DFT results

| formula | space group | system | functional | remark | result |
|---|---|---|---|---|---|
| H/Si(001)-(2×1) with rebonded SB-type steps | - | reaction PH3(g) + H* → PH2* + H2(g) (exchange with a surface group; the two bonds swap partners) at a surface Si atom that is rebonded to a step, lateral cell area of 4.73 nm² | ωB97M-V//r2SCAN+rVV10 | not checked against measurements | activation energy from the adsorbed state 2.64 eV; transition state energy with respect to the isolated reactants 2.31 eV; reverse barrier from the adsorbed products 2.58 eV; overall reaction barrier, maximum energy rise from any state to a subsequent state, including product desorption 2.64 eV |
| amorphous HfO2 surface bearing 6.7 OH groups per nm² | - | reaction CF3C2H4SH → C3H4F3S* + H* (by S-H scission), slab cell with a surface area of 1.19 nm² | rev-vdW-DF2//r2SCAN+rVV10 | r2SCAN+rVV10 missed its lab check on barriers; one patch of a glass that a learned potential made | activation barrier from the adsorbed state 0.16 eV; TS energy relative to separated reactants -0.75 eV |
| bare Cu(111) | - | reaction HfCp(NMe2)3 → Hf(C5H5)(NMe2)2* + NMe2* (HfCp(NMe2)3 = (cyclopentadienyl)tris(dimethylamido)hafnium) at a full inhibitor layer of hexanethiol (bound by HexSH → C6H13S* + ½ H2; 6.1 per nm²), 1.48 nm² cell | optB88-vdW//r2SCAN+rVV10 | not checked against measurements; a surface atom is drawn up, over an unknown barrier; from a constrained structure, not a true saddle; its electronic state is in doubt | TS energy relative to separated reactants 3.12 eV; activation barrier from the adsorbed state 3.78 eV; TS energy on the inhibited surface relative to that on the uninhibited surface, each at its best site 3.51 eV |
| gaseous BO2 | - | name: boron dioxide | r2SCAN-D4//ωB97X-D3(BJ) | not checked against measurements | ionisation energy (vertical) 12.90 eV; adiabatic IE 12.88 eV; electron affinity at the fixed neutral geometry 4.13 eV; vertical detachment energy of the anion 4.13 eV |
| isolated Cl⁰–Ru⁰ atom pair | - | lab energies for Ru on stationary Cl, classical scattering off the repulsive wall of the lowest electronic state found | scalar-relativistic r2SCAN | not checked against measurements | nuclear stopping cross section at 385 eV 551 eV Å²; nuclear stopping cross section at 1155 eV 1050 eV Å²; nuclear stopping cross section at 3851 eV 1830 eV Å²; nuclear stopping cross section at 11553 eV 2670 eV Å² |
| molybdenum disilicide | I4/mmm, #139 | vanadium incorporated on the Mo sublattice | r2SCAN + defect scattering theory | not checked against measurements; only the initial slope, as a whole at.% may add far less; may not be converged with the cell's size | direction-averaged residual resistivity per atomic percent in the dilute limit 17.8 μΩ cm per at.%; a-axis residual resistivity per atomic percent in the dilute limit 21.9 μΩ cm per at.%; c-axis residual resistivity per atomic percent in the dilute limit 9.50 μΩ cm per at.% |
| solid Nb(acac)(OEt)4 | - | molecular crystal, sp. gr. P21/c, Z(primitive) = 4, assumed isotypic with the Ta analogue | r2SCAN-D4//rev-vdW-DF2 | the same calculation in rev-vdW-DF2 missed its lab check on differences between like compounds | static sublimation energy without vibrational contributions 119.5 kJ/mol; enthalpy of sublimation at 298 K, estimated as the static sublimation energy minus 2RT 114.6 kJ/mol; D4 contribution to ΔE_sub (static) 66.3 kJ/mol |
| bare rutile SnO2(110) | - | ordered monolayer of the thiol C4H10S (R-SH → RS* + H*, R = butyl, H* on a surface anion) | optB88-vdW on rev-vdW-DF2 geometries | not checked against measurements; sensitive to the slab's thickness; a small difference, which magnifies errors | differential reaction energy per molecule from 2.33 to 3.11 molecules/nm² (negative = favorable) -1.7 eV |
| In(acac)3 adsorbed on hydroxylated wurtzite ZnO(0001), with 5.6 bridging OH per nm² | - | coverage 0.69 per nm², intact | r2SCAN+rVV10 | partly dissociated, with a bond stretched by over 18%; the slab has an unscreened polarization field; a bond of the surface opens | net atoms-in-molecules (Bader) charge on the adsorbate -0.09 e; ΔE_vac on adsorption 0.57 eV |
| melt-quenched amorphous InGaZnO4 (quench rate 3 K/ps) | - | 14 O atoms (those within 4 Å of the defect) at an O vacancy holding one H (charge +1; as H on metal; the missing O was bonded to 3 Ga; nearest metals Ga at 1.6 Å, Ga at 2.1 Å, Ga at 2.7 Å, Ga at 2.8 Å and In at 3.3 Å) | DFT (r2SCAN) | not checked against measurements; a learned potential made the glass; includes a lasting rearrangement of the glass; without the cell's charged background, about 0.2 eV higher per unit of positive charge | average initial-state O 1s core-level binding energy shift relative to the same atoms in the defect-free structure -0.07 eV |
| Mn on the Al site at the Σ5 (210)[001] symmetric tilt grain boundary of L1_2 Al3Sc | - | solute coverage 0.89 atoms/nm² | RPBE | not checked against measurements | segregation energy from the same sort of site in bulk Al3Sc (negative if bound) at the most stable site -0.59 eV |
| 2-atom Mo cluster on bare C54-TiSi2(001) | - | lowest-energy structure found, unreacted with the surface | r2SCAN+rVV10 | this method missed its lab check; rests on an intact structure that is metastable against reacting with the surface; the thin slab distorts; the surface is metastable, as it has a lower form | energy per atom to break the cluster up completely into isolated adatoms on the surface 0.39 eV; E_(N−1) + E1 − EN (adsorbed clusters and isolated adatom) 0.78 eV; formation energy per atom relative to the bulk metal 1.73 eV; cluster binding energy per atom with respect to atoms in vacuum (> 0 if bound) 4.26 eV |
| monoclinic arsenic selenide | - | H incorporated on the Se sublattice (H_Se), occupying the 4e lattice site, which has 2 arsenic nearest neighbours at 2.41 Å on average, with atoms exchanged with the pure elemental phases | hybrid DFT (HSE06) | not checked against measurements | formation energy (EF = Eg/2) 1.05 eV; favoured charge state with the Fermi energy at the middle of the band gap 0.00 e; formation energy at the VBM for charge state +1 0.11 eV; formation energy at the VBM for charge state 0 1.05 eV; formation energy at the VBM for charge state -1 2.17 eV |
| isolated Mg⁰–Ag⁰ atom pair | - | lowest state found, referenced to the free atoms | scalar-relativistic MP2 | not checked against measurements | interaction potential at an internuclear distance of 1.8 Å 2.377 eV; interaction potential at an internuclear distance of 2 Å 0.385 eV; interaction potential at an internuclear distance of 2.2 Å -0.487 eV; interaction potential at an internuclear distance of 2.4 Å -0.786 eV |
| amorphous In-Ga-Zn oxide (In:Ga:Zn = 2:1:1) | - | O atom (bonded to 2 In and 1 Ga at 1.91 to 2.23 Å), defect-free, quenched sample 1 | DFT (r2SCAN) | such values missed their lab check; a learned potential made the glass | C_Q(¹⁷O) 4.10 MHz; quadrupolar asymmetry 0.56 |
| L12 Al3Sc(111) / about 10 Å of melt-quenched TaN / L12 Al3Sc(111) junction | - | the lowest in energy of 3 small samples, listed from the bottom up, close-packed rows parallel, the two leads twinned | PBEsol + Landauer transport | the same calculation in r2SCAN missed its lab check on sharp joins of pure metals; a learned potential made the glass; the film has reacted with the leads | RA 6.22 fΩ m²; mean reflection coefficient for electrons 77.1 %; ballistic Landauer conductance per unit area 0.1239 ×10¹⁵ S/m² |
| amorphous gallium-zinc oxide (1:1 Ga:Zn) | - | O atom (bonded to 4 Zn; 3.59 Å from the defect) at an O vacancy (charge 0; the missing O was bonded to 1 Ga and 2 Zn; nearest metals Ga at 1.4 Å, Zn at 1.6 Å, Zn at 2.2 Å, Ga at 3.1 Å and Ga at 3.5 Å) | DFT (r2SCAN) | such values missed their lab check; a learned potential made the glass | C_Q(¹⁷O) -2.47 MHz; quadrupolar asymmetry 0.55 |
| Bi single atom + V_Se(top) in free-standing 1H-MoSe2 monolayer | - | relaxed adsorption geometry, approach from above | r2SCAN+rVV10 | - | q_Bader(Bi) 0.22 e; atomic moment of bismuth by Hirshfeld analysis 0.17 Bohr magnetons; N↑ − N↓ 1 Bohr magnetons; r_min(Bi–Mo) 2.86 Å |
| Pca2₁ ZrO2 with 12.5% Sc on cation sites and 6.25% F on anion sites | - | 0 GPa, Zr28Sc4O60F4 quasirandom supercell, single configuration, single domain, 1-axis on the long axis, 3-axis on the polarization vector as defined from cubic fluorite | DFT (r2SCAN) | not checked against measurements | piezoelectric constant e33 -1.17 C/m2; piezoelectric constant e31 -1.70 C/m2; piezoelectric constant e32 -1.67 C/m2; piezoelectric constant e15 -0.33 C/m2; piezoelectric constant e24 0.58 C/m2 |
| amorphous oxide with a metal composition of In:Ga:Zn = 5:1:6 | - | O atom (bonded to 2 In and 1 Ga; 3.05 Å from the defect) at an O vacancy (charge 0; the missing O was bonded to 3 In; nearest metals In at 1.3 Å, In at 2.2 Å, In at 3.0 Å, Zn at 3.3 Å and In at 3.3 Å) | HSE06 on r2SCAN geometries | such values missed their lab check; a learned potential made the glass; includes a lasting rearrangement of the glass | C_Q(¹⁷O) 6.27 MHz |
| Pt(MeCp)Me3 adsorbed on bare θ-TaN(0001), ending in Ta | - | undissociated, 1.12 molecules/nm² | vdW-DF2 | the same calculation in r2SCAN+rVV10 missed its lab check; partly dissociated, with a bond stretched by over 18%; the surface is metastable, as it has a lower form; at best metastable, as a reacted form is lower in r2SCAN+rVV10 | E_ads (negative for stable adsorption) -1.27 eV |
| reactant complex of the gas-phase ligand exchange WH2Cp2 + Zn(C2H5)2 → WH(C2H5)Cp2 + ZnH(C2H5) | - | total electron spin 0 | ωB97M-V//ωB97X-D3(BJ) | not checked against measurements | enthalpy minus the summed enthalpies of the isolated reactants, all at 298 K -47.5 kJ/mol |
| CH3OH(ads) on TiN(100) with N/Ti termination | - | - | optB88-vdW//rev-vdW-DF2 | the same calculation in rev-vdW-DF2 missed its lab check on binding energies | harmonic free energy of adsorption at 10 Pa and 200 °C 0.42 eV; harmonic free energy of adsorption at 10 Pa and 300 °C 0.65 eV; harmonic free energy of adsorption at 10 Pa and 400 °C 0.89 eV |
| uncovered (111) face of iridium | - | In atom (in CH3In; bonded to C, and to 3 Ir of the surface) of reacted InMe3 (split into CH3In (on Ir) and 2 × CH3 (on Ir)), θ = 0.98 nm⁻² | r2SCAN+rVV10 | other products may be lower | In–C bond length 2.14 Å; smallest r(In–Ir) to a substrate atom 2.67 Å; longest In–Ir bond length to the surface 2.74 Å; vertical offset Δz from the highest non-H atom of the pre-adsorption surface 2.2 Å |
| the gas-phase ligand exchange TaI5 + Zn(C2H5)2 → Ta(C2H5)I4 + Zn(C2H5)I | - | - | ωB97M-V//ωB97X-D3(BJ) | not checked against measurements | molar reaction enthalpy ΔrH at T = 298 K -74.2 kJ/mol; ΔrG(100 °C, 1 bar) -76.5 kJ/mol; ΔrG(200 °C, 1 bar) -77.4 kJ/mol; ΔrG(300 °C, 1 bar) -78.5 kJ/mol; ΔrG(400 °C, 1 bar) -79.5 kJ/mol |
| the gas-phase dissociative electron attachment e⁻ + GaH(NMe2)2 → GaH(NMe2)⁻ + NMe2 | - | - | PBE0-D3(BJ)//ωB97X-D3(BJ) | not checked against measurements | thermochemical threshold at 0 K 1.78 eV |
| Si0.5Ge0.5(100)-(2×1), with one H on each dimer atom | - | etch step (*Ge)2(*GeH)Si(OH) + H2O(g) → (*Ge)2Si(OH)2 + *GeH2 (H2O breaking the Si-Ge dimer bond), at the Si that starts bonded to O at 1.66, Ge at 2.39, Ge at 2.39 and Ge at 2.46 Å, whose 2.46 Å bond breaks, 1.22 nm² cell | transition-state theory on r2SCAN+rVV10 | this method missed its lab check on barriers; one random arrangement of the alloy | base-10 logarithm of the reaction rate in s⁻¹ per unoccupied site, starting from the gaseous reactant at 1 Torr and 25 °C -10.2; base-10 logarithm of the reaction rate in s⁻¹ per unoccupied site, starting from the gaseous reactant at 1 Torr and 250 °C -4.9; base-10 logarithm of the reaction rate in s⁻¹ per unoccupied site, starting from the gaseous reactant at 1 Torr and 600 °C -1.9; log base 10 of the per-second reaction rate constant of the adsorbed species at 25 °C -7.3; log base 10 of the per-second reaction rate constant of the adsorbed species at 250 °C 0.9; log base 10 of the per-second reaction rate constant of the adsorbed species at 600 °C 5.3 |
| clean (110) facet of W | - | reaction Hf(MeCp)2Me(OMe) → C14H19HfO* + H* (by C-H scission; Hf(MeCp)2Me(OMe) = methoxo(methyl)bis(methylcyclopentadienyl)hafnium), slab cell with a surface area of 1.13 nm² | r2SCAN+rVV10 | crowded by its periodic images | dTS(C–H) of the bond cleaved in the reaction 1.48 Å; lower bound on the imaginary frequency of the transition state 1054 cm⁻¹; ZPE correction to ETS (reference: separated reactants) -0.26 eV |
| amorphous Ga2O3 | - | O atom (neighbours Ga at 1.86 Å (which has 5 O), Ga at 1.88 Å (4 O), Ga at 1.90 Å (5 O)), 1 eV broadening applied, energies calibrated with the experimental ZnO peak, for defect-free quenched realization 4 after reorganising to a lower-energy structure | r2SCAN with half a core hole | such values missed their lab check; a learned potential made the glass | oxygen K-edge photoabsorption onset (defined by σ reaching 0.25 Mb) 533.16 eV; O K-edge XAS centroid (528–548 eV) 539.70 eV; X-ray absorption peak energy Ep (O K edge, 1st of 5 peaks) 534.5 eV; O K-edge XAS peak position (peak 2 of 5) 537.3 eV; hν at O K-edge XAS peak 3 of 5 539.4 eV; O K-edge XAS peak position (4th of 5 peaks) 541.5 eV |
| gaseous YCl3(C2H4) | - | name: trichloro(ethylene)yttrium | ωB97M-V//ωB97X-D3(BJ) | not checked against measurements; DFT may falsely share the charge between the ion's pieces | first adiabatic ionization energy (cation fragmented but still loosely held together) 10.02 eV |
| magnesium oxide | Fm-3m, #225 | C incorporated on the O sublattice (C_O), charge state -2, free-carrier scattering neglected, defect concentration 1 × 10²⁰ cm⁻³ | PBEsol (partly with r2SCAN force constants) + T-matrix and Boltzmann transport | the same calculation in r2SCAN missed its lab check on dopants that give free carriers; the defect's scattering is probably a little low | average phonon-defect relaxation rate 1/τ at 2 THz, force-constant change only 0.16 ns⁻¹; average phonon-defect relaxation rate 1/τ at 3 THz, force-constant change only 0.89 ns⁻¹; average phonon-defect relaxation rate 1/τ at 4 THz, force-constant change only 4.5 ns⁻¹; average phonon-defect relaxation rate 1/τ at 6 THz, force-constant change only 68 ns⁻¹; average phonon-defect relaxation rate 1/τ at 8 THz, force-constant change only 160 ns⁻¹; average phonon-defect relaxation rate 1/τ at 12 THz, force-constant change only 180 ns⁻¹ |
| amorphous Si3N4 with 4.3×10¹⁴ cm⁻² NH2 and 4.3×10¹⁴ cm⁻² NH | - | reaction [C5H7O2]* + Ru(dmbd)(CO)3 → [C5H7O2]Ru(dmbd)(CO)2* + CO (Ru(dmbd)(CO)3 = tricarbonyl(2,3-dimethylbutadiene)ruthenium) at a full inhibitor layer of acetylacetone (enol) (bound by Hacac + NH2* → C5H7O2* + NH3; 3.4 per nm²), slab cell with a surface area of 1.16 nm² | optB88-vdW//r2SCAN+rVV10 | not checked against measurements; an unconfirmed saddle; its edge-sharing tetrahedra may be unusually reactive; one patch of a glass that a learned potential made; the slab has a lower form | TS energy relative to separated reactants 0.78 eV; activation barrier from the adsorbed state 1.56 eV |